Computed values

We ran r2SCAN-D4//PBE0-D3(BJ) on the gas-phase reaction SiCl(NH2)3 → Si(NH2)3 + Cl and found that its BDE at 298 K is 486.0 kJ/mol.
When the gas-phase reaction TaCl4(NH2) → TaCl4 + NH2 is calculated with PBE0-D3(BJ) (remark: not checked against measurements), the BDE at 298 K is 346.2 kJ/mol and the entropy of reaction at 298 K and 1 bar is 170 J/(mol K).
When the gas-phase reaction HfF4(OH2) → HfF4 + H2O is calculated with r2SCAN-D4//PBE0-D3(BJ) (remark: not checked against measurements), the BDE at 298 K is 72.6 kJ/mol.
When the gas-phase reaction BMe2(NEtMe) → BMe(NEtMe) + Me is calculated with PBE0-D3(BJ) (remark: not checked against measurements), the BDE at 298 K is 413.2 kJ/mol and the entropy of reaction at 298 K and 1 bar is 170 J/(mol K).
We ran PBE0-D3(BJ) on the gas-phase reaction SnCl2(SMe2) → SnCl2 + Me2S (remark: not checked against measurements) and found that its BDE at 298 K is 87.9 kJ/mol and its entropy of reaction at 298 K and 1 bar is 153 J/(mol K).
We ran ωB97M-V//PBE0-D3(BJ) on the gas-phase reaction Li(nacnac) → Li + nacnac (nacnac: N,N'-dimethyl-2,4-pentanediiminato) (remark: not checked against measurements) and found that its BDE at 298 K is 397.8 kJ/mol, its reaction free energy at 298 K and 1 bar is 353 kJ/mol, its reaction free energy at 500 K and 1 bar is 323 kJ/mol and its reaction free energy at 700 K and 1 bar is 294 kJ/mol.
When the gas-phase reaction Te(NMe2)2 → Te(NMe2) + NMe2 is calculated with CCSD(T)//PBE0-D3(BJ) (remark: not checked against measurements), the BDE at 298 K is 184.4 kJ/mol.
We ran ωB97M-V//PBE0-D3(BJ) on the gas-phase reaction Ir(dmap)3 → Ir(dmap)2 + dmap (dmap: 1-dimethylamino-2-propoxo) (remark: not checked against measurements; the functionals disagree widely) and found that its BDE at 298 K is 236.2 kJ/mol, its reaction free energy at 298 K and 1 bar is 157 kJ/mol, its reaction free energy at 500 K and 1 bar is 104 kJ/mol and its reaction free energy at 700 K and 1 bar is 52 kJ/mol.
When the gas-phase reaction SnCl4(PH3) → SnCl4 + PH3 is calculated with ωB97M(2)//PBE0-D3(BJ) (remark: not checked against measurements), the BDE at 298 K is 6.6 kJ/mol.
We ran r2SCAN-D4//PBE0-D3(BJ) on the gas-phase reaction Se(iBu)2 → Se(iBu) + iBu and found that its BDE at 298 K is 248.2 kJ/mol.
When the gas-phase reaction Te(SH)2 → Te(SH) + SH is calculated with ωB97M-V//PBE0-D3(BJ) (remark: not checked against measurements), the BDE at 298 K is 214.7 kJ/mol, the reaction free energy at 298 K and 1 bar is 171 kJ/mol, the reaction free energy at 500 K and 1 bar is 141 kJ/mol and the reaction free energy at 700 K and 1 bar is 112 kJ/mol.
We ran ωB97M(2)//PBE0-D3(BJ) on the gas-phase reaction Rh(allyl)(chd) → Rh(chd) + allyl (chd: 1,3-cyclohexadiene) (remark: not checked against measurements; a structure keeps a stray imaginary mode) and found that its BDE at 298 K is 375.7 kJ/mol.
When the gas-phase reaction GaBr3 → GaBr2 + Br is calculated with ωB97M-V//PBE0-D3(BJ) (remark: not checked against measurements), the BDE at 298 K is 327.6 kJ/mol, the reaction free energy at 298 K and 1 bar is 285 kJ/mol, the reaction free energy at 500 K and 1 bar is 255 kJ/mol and the reaction free energy at 700 K and 1 bar is 225 kJ/mol.
When the gas-phase reaction BMe3(thf) → BMe3 + THF (thf: tetrahydrofuran) is calculated with CCSD(T)//PBE0-D3(BJ), the BDE at 298 K is 37.6 kJ/mol.
We ran r2SCAN-D4//PBE0-D3(BJ) on the gas-phase reaction Cr(C2Me2)(CO)5 → Cr(C2Me2)(CO)4 + CO (C2Me2: 2-butyne) (remark: this method missed its lab check) and found that its BDE at 298 K is 76.8 kJ/mol.
When the gas-phase reaction ZrCl2(NH2)2 → ZrCl(NH2)2 + Cl is calculated with PBE0-D3(BJ) (remark: not checked against measurements), the BDE at 298 K is 490.0 kJ/mol and the entropy of reaction at 298 K and 1 bar is 130 J/(mol K).
We ran r2SCAN-D4//PBE0-D3(BJ) on the gas-phase reaction TaH2 → TaH + H (remark: not checked against measurements; spin-orbit coupling is treated only roughly; a ground state's spin is unsure) and found that its BDE at 298 K is 309.8 kJ/mol.
When the gas-phase reaction GeH3Br → GeH3 + Br is calculated with r2SCAN-D4//PBE0-D3(BJ), the BDE at 298 K is 337.5 kJ/mol.
When the gas-phase reaction TiCl3(Me-amd) → TiCl3 + Me-amd (Me-amd: N,N'-dimethylacetamidinato) is calculated with CCSD(T)//PBE0-D3(BJ) (remark: not checked against measurements; the program warned about an electronic state), the BDE at 298 K is 380.1 kJ/mol.
When the gas-phase reaction HfCl3(NEt2) → HfCl2(NEt2) + Cl is calculated with CCSD(T)//PBE0-D3(BJ) (remark: not checked against measurements), the BDE at 298 K is 512.5 kJ/mol.
We ran PBE0-D3(BJ) on the gas-phase reaction Ti(OMe)4(thf) → Ti(OMe)4 + THF (thf: tetrahydrofuran) (remark: not checked against measurements) and found that its BDE at 298 K is 34.8 kJ/mol and its entropy of reaction at 298 K and 1 bar is 188 J/(mol K).
We ran PBE0-D3(BJ) on the gas-phase reaction Si(CH2SiMe3)F3 → SiF3 + CH2SiMe3 and found that its BDE at 298 K is 417.3 kJ/mol and its entropy of reaction at 298 K and 1 bar is 193 J/(mol K).
When the gas-phase reaction Pd(MeCp)(allyl) → Pd(allyl) + MeCp is calculated with ωB97M-V//PBE0-D3(BJ) (remark: not checked against measurements; unsure, as CCSD(T) disagrees), the BDE at 298 K is 292.5 kJ/mol, the reaction free energy at 298 K and 1 bar is 230 kJ/mol, the reaction free energy at 500 K and 1 bar is 188 kJ/mol and the reaction free energy at 700 K and 1 bar is 145 kJ/mol.
We ran CCSD(T)//PBE0-D3(BJ) on the gas-phase reaction Hf(NMe2)4(C2H4) → Hf(NMe2)4 + C2H4 (remark: not checked against measurements; a ligand is only loosely held) and found that its BDE at 298 K is 12.5 kJ/mol.
We ran CCSD(T)//PBE0-D3(BJ) on the gas-phase reaction MoCl5Br → MoCl5 + Br and found that its BDE at 298 K is 56.7 kJ/mol.
We ran PBE0-D3(BJ) on the gas-phase reaction ZrF4(NHMe2) → ZrF4 + HNMe2 (remark: not checked against measurements) and found that its BDE at 298 K is 102.7 kJ/mol and its entropy of reaction at 298 K and 1 bar is 153 J/(mol K).
When the gas-phase reaction Hf(NMe2)3(OMe) → Hf(NMe2)3 + OMe is calculated with ωB97M(2)//PBE0-D3(BJ) (remark: not checked against measurements), the BDE at 298 K is 506.1 kJ/mol.
When the gas-phase reaction TiCl3(OEt) → TiCl2(OEt) + Cl is calculated with PBE0-D3(BJ), the BDE at 298 K is 385.3 kJ/mol and the entropy of reaction at 298 K and 1 bar is 144 J/(mol K).
We ran ωB97M(2)//PBE0-D3(BJ) on the gas-phase reaction TiI(OMe)3 → TiI(OMe)2 + OMe (remark: not checked against measurements) and found that its BDE at 298 K is 396.9 kJ/mol.
When the gas-phase reaction Ga(hfac) → Ga + hfac (hfac: hexafluoroacetylacetonato) is calculated with ωB97M(2)//PBE0-D3(BJ) (remark: not checked against measurements), the BDE at 298 K is 448.9 kJ/mol.
We ran PBE0-D3(BJ) on the gas-phase reaction BMe2(nPr) → BMe2 + nPr (remark: not checked against measurements) and found that its BDE at 298 K is 404.3 kJ/mol and its entropy of reaction at 298 K and 1 bar is 190 J/(mol K).
We ran PBE0-D3(BJ) on the gas-phase reaction Ge(SiMe3)4 → Ge(SiMe3)3 + SiMe3 and found that its BDE at 298 K is 304.6 kJ/mol and its entropy of reaction at 298 K and 1 bar is 227 J/(mol K).